r2SCAN+rVV10 predicts that the reaction NH3(g) + CH3* → NH2* + CH4(g) (exchange with a surface group; the molecule's H atom bonds to the surface group's C atom, and the rest of the molecule stays on the surface) at a surface Ga atom on otherwise clean GaN(10-10), with one In atom in the nearest like top site that isn't bonded to the site (a neighbouring N bears H, 1.32 nm² cell) (remark: not checked against measurements) has a precursor-state adsorption energy before reaction (negative = bound) of -1.66 eV, a reaction energy ΔE, separated reactants → separated products of -0.97 eV, a reaction energy ΔE, separated reactants → adsorbed products (before desorption) of -1.25 eV and a desorption energy of the gaseous product of 0.28 eV. HSE06-D3(BJ)//r2SCAN+rVV10 gives the reaction Si-H* + InEt3 → Si-InEt2* + C2H6 (ligand exchange on a hydrogen-ended surface) on Si(100)-2×1 slab with the dangling bond of every dimer atom saturated by one H (1.18 nm² supercell) (remark: not checked against measurements) an energy of adsorption of the unreacted species (exothermic taken as negative) of -0.83 eV, an overall reaction energy ΔE (isolated reactants → isolated products) of -1.51 eV, a final-state energy with the by-product desorbed, referenced to the isolated reactants (best site found) of -1.64 eV, a ΔE (separated reactants → adsorbed products, before desorption) of -1.86 eV and a desorption energy of the gas-phase product of 0.34 eV. HSE06-D3(BJ)//r2SCAN+rVV10 gives the etch step (*Ge)GeI3 + I2(g) → *GeI + GeI4(g) (I2 breaking the last Ge-Ge back bond; once the site has reacted with 2 HI) on Ge(111), with one H on each top Ge atom (1.25 nm² cell) (remark: not checked against measurements) an adsorption energy of the unreacted molecule (negative = exothermic) of -0.75 eV and an overall reaction energy, separated reactants to separated products of -0.86 eV. RPBE//r2SCAN+rVV10 predicts that the reaction O-H* + Ti(OtBu)4 → O-Ti(OtBu)3* + tBuOH (first ligand exchange) on hydroxylated anatase TiO₂(001), OH_t density = 4.7 nm⁻² (t = terminal) (1.28 nm² surface cell) (remark: not checked against measurements; crowded by its periodic images) has a precursor-state adsorption energy before reaction (negative = bound) of 0.56 eV. ωB97M-V//r2SCAN+rVV10 predicts that the ligand transfer F* + CH3OH → OCH3* + HF, which hands OCH3 to a top Zn atom (originally bonded to 4 F and 1 O) on fluorinated wurtzite ZnO(10-10), with 11.9 F per nm² (1.34 nm² cell) (remark: not checked against measurements; the surface is metastable, as it has a lower form) has an adsorption energy of the unreacted molecule (negative = exothermic) of -0.95 eV, an overall reaction energy, separated reactants to separated products of -0.07 eV, a reaction energy before product desorption, relative to the separated reactants of -0.39 eV and a product desorption energy of 0.32 eV. rev-vdW-DF2//r2SCAN+rVV10 predicts that the etch step *W + *OH + HF(g) → *W-F + H2O(g) (HF turning OH into H2O; once the site has reacted with 1 HF) on WO₃(001) (monoclinic phase, bare surface) (1.08 nm² surface cell) (remark: not checked against measurements) has an adsorption energy of the unreacted molecule (negative = exothermic) of -0.74 eV, an overall reaction energy, separated reactants to separated products of 1.27 eV, an energy of the separated products relative to the separated reactants, at the most favourable site found of 0.08 eV and a reaction energy before product desorption, relative to the separated reactants of -0.78 eV. HSE06-D3(BJ)//r2SCAN+rVV10 with a ωB97M-V cluster correction gives the reaction O-SiH(NMe2)2* + glycol → O-SiH(NMe2)(OCH2CH2OH)* + HNMe2 (co-reactant's ligand exchange; following O-H* + SiH(NMe2)3 → O-SiH(NMe2)2* + HNMe2; the grafted Si is bonded to one O of the surface) on α-cristobalite SiO2(101) with 4.9 single silanols per nm² (1.63 nm² cell) (remark: not checked against measurements) an energy of adsorption of the unreacted species (exothermic taken as negative) of -0.98 eV, an overall reaction energy ΔE (isolated reactants → isolated products) of -0.56 eV, a ΔE (separated reactants → adsorbed products, before desorption) of -1.31 eV and a desorption energy of the gas-phase product of 0.75 eV. r2SCAN+rVV10 predicts that the reaction SiH3CH3(g) → SiH2CH3* + H* (dissociative adsorption; SiH2CH3 goes to the C atom and H to the Si atom) at two bonded surface atoms (bare Si and bare C) on otherwise H-passivated 4H-SiC (112̄0) surface (1.07 nm² supercell) (remark: not checked against measurements) has an energy of adsorption of the unreacted species (exothermic taken as negative) of -0.60 eV and a ΔE_rxn (separated reactants → product) of -2.73 eV. r2SCAN+rVV10 predicts that the etch step (*NH)(*O)Si(OH)2 + H2O(g) → (*O)Si(OH)3 + *NH2 (H2O breaking the Si-N back bond, with a neighbouring group of the surface as the proton's relay; once the site has reacted with 1 H2O) on amorphous Si2N2O with 1.7 NH2, 3.4 OH and 3.4 NH per nm² (at the Si that starts bonded to O at 1.62, O at 1.63, O at 1.66 and N at 1.71 Å, whose 1.71 Å bond breaks, 1.18 nm² cell) (remark: not checked against measurements; one patch of a glass that a learned potential made; one site of one small amorphous model; the surface is metastable, as it has a lower form) has an adsorption energy of the pre-reaction complex (negative if exothermic) of -0.75 eV and a net energy change from non-interacting reactants to product at the preferred site among those tested of 0.68 eV. ωB97M-V//r2SCAN+rVV10 gives the reaction O-H* + SiH3(NiPr2) → O-SiH3* + HNiPr2 (first ligand exchange) on OH- and H-covered AlN(101̄0), each outermost Al bearing one OH and each outermost N one H (0.93 nm² surface cell) (remark: not checked against measurements) a precursor-state adsorption energy before reaction (negative = bound) of -0.70 eV, a reaction energy ΔE, separated reactants → separated products of -0.80 eV, a reaction energy ΔE, separated reactants → adsorbed products (before desorption) of -1.49 eV and a desorption energy of the gaseous product of 0.69 eV. r2SCAN+rVV10 gives the etch step O2(g) → 2 O (each on 2 Ru) (O2 breaking its O-O bond) on clean Ru(101̄0) (0.92 nm² surface cell) (remark: not checked against measurements; r2SCAN+rVV10's magnetism here may be an artefact) an adsorption energy of the unreacted molecule (negative = exothermic) of -2.61 eV and a ΔE from the separated reactants to the product of -5.57 eV. r2SCAN+rVV10 predicts that the reaction N-H* + SiH(NMe2)3 → N-SiH(NMe2)2* + HNMe2 (first ligand exchange) on TiN(111) with a full monolayer of NH in the next-layer N positions (0.93 nm² surface cell) (remark: not checked against measurements) has a precursor-state adsorption energy before reaction (negative = bound) of -0.68 eV, a reaction energy ΔE, separated reactants → separated products of -0.44 eV, a reaction energy ΔE, separated reactants → adsorbed products (before desorption) of -0.98 eV and a desorption energy of the gaseous product of 0.55 eV. r2SCAN+rVV10 gives the ligand transfer F* + Ga(CH3)3 → CH3* + GaF(CH3)2, which hands CH3 to a top Hf atom (originally bonded to 6 F) on HfF₄(100) facet (1.52 nm² surface cell) (remark: not checked against measurements) an adsorption energy of the unreacted molecule (negative = exothermic) of -1.08 eV, an overall reaction energy, separated reactants to separated products of 0.94 eV, a reaction energy before product desorption, relative to the separated reactants of -1.12 eV and a product desorption energy of 2.06 eV. HSE06-D3(BJ)//r2SCAN+rVV10 gives the reaction Ga(CH3)3(g) + H* → Ga(CH3)2* + CH4(g) (exchange with a surface group; the two bonds swap partners) at a surface Ge atom next to Ge on H-saturated Si(001)-(2×1) surface (2.36 nm² supercell) (remark: not checked against measurements) an energy of adsorption of the unreacted species (exothermic taken as negative) of -0.54 eV, an overall reaction energy ΔE (isolated reactants → isolated products) of -1.26 eV, a ΔE (separated reactants → adsorbed products, before desorption) of -1.45 eV and a desorption energy of the gas-phase product of 0.19 eV. rev-vdW-DF2//r2SCAN+rVV10 predicts that the ligand transfer F* + CF3COOH → CF3COO* + HF, which hands CF3COO to a top Hf atom (originally bonded to 5 F and 3 O) on fluorine-terminated m-HfO₂(1̄11) with a F surface density of 18.3 nm⁻² (1.31 nm² surface cell) (remark: not checked against measurements; the starting site has a lower form; the surface is metastable, as it has a lower form) has an adsorption energy of the unreacted molecule (negative = exothermic) of -0.97 eV. RPBE//r2SCAN+rVV10 gives the reaction H2Se(g) → SeH* + H* (dissociative adsorption; SeH goes to the Ga atom and H to the As atom) at two bonded surface atoms (bare Ga and bare As) on GaAs(110) surface without adsorbates (1.35 nm² surface cell) (remark: not checked against measurements) a precursor-state adsorption energy before reaction (negative = bound) of -0.24 eV and a ΔE_rxn from the separated reactants to the product of -0.47 eV.